PBEsol run on Zr2Nb2Ta4SiGe3 (I4mm, no. 107), under uniaxial strain of +0.8% in the [001] direction finished: mean atomic volume = 17.5 Å³/atom
HSE06 run on Zn2Hg2SSe2Te (Amm2), on the lattice of Zn2Cd2SSe2Te finished: calculated Eg (direct) = 0.694 eV, median photon energy of the optical transitions = 5.333 eV
r²SCAN run on ScAuSn (P-62m, no. 189) finished: DOS within ~0.2 eV of EF = 0.418 states/eV per atom
HSE06 run on Zr2CdC (P63/mmc, no. 194) (remark: without LO-TO splitting) finished: highest phonon wavenumber at q = 0 (without LO–TO splitting) = 580 cm^-1